α-cristobalite SiO2(101) with 4.9 single silanols per nm², band of the torsion of OH bonded to Si (mixed with the bend of OH bonded to Ru; the higher in wavenumber of 2 such; one mode per cell) at the reacting site after the step O-Ru(C5H5)(CO)2* + H2O → O-Ru(OH)(CO)2* + CpH (earlier: RuCpEt(CO)2 binds at O-H and loses Et as C2H6), 1.6 nm² cell / r2SCAN+rVV10 (remark: such values missed their lab check in r2SCAN+rVV10; the product may have lower forms) / harmonic frequency 1033 cm-1 / harmonic wavenumber with deuterium substituted for hydrogen 745 cm-1